Computed values

fluorcaphite (SrCa4(PO4)3F) (calculated at 600 K) was studied in r2SCAN meta-GGA, where its median free path (heat carriers) equals 2.0 nm, its median speed (heat carriers) equals 3.1 km/s and its median lifetime (heat carriers) equals 0.78 ps.
Within r²SCAN+rVV10, BaP3 [C2/m] is found to have a highest mode slope of 5.3 cm-1/GPa, a highest mode Gruneisen parameter of 0.56, a least Gruneisen parameter of modes from 50 cm-1 of 0.1 and a bulk modulus of 48 GPa.
Free holes in AgSnF5 [C2/c] was studied in r²SCAN + SOC (remark: The holes are so heavy that they may hop rather than move in bands, which the calculation assumes), where its Seebeck coefficient at 900 K (doping 1e+18 per cm³) equals 876 μV/K, its Seebeck coefficient at 900 K (doping 1e+19 per cm³) equals 683 μV/K, its Seebeck coefficient at 900 K (doping 1e+20 per cm³) equals 484 μV/K and its Seebeck coefficient at 900 K (doping 1e+21 per cm³) equals 285 μV/K.
Electrons in HgGa4As4S [R3m] was studied in r²SCAN + SOC (remark: The undoped crystal's own electrons and holes change the coefficient by 10 μV/K or more up to 10¹⁸ per cm³ at 900 K, and the second set's often at heavier doping and lower temperature too. Those values hang on the gap, and on giving electrons and holes the same relaxation time. r2SCAN usually makes a gap too narrow. HSE06 gives these bands a gap of 1.01 eV), where its Seebeck coefficient at 900 K (doping 1e+18 per cm³) equals -276 μV/K and its Seebeck coefficient at 900 K (doping 1e+19 per cm³) equals -130 μV/K.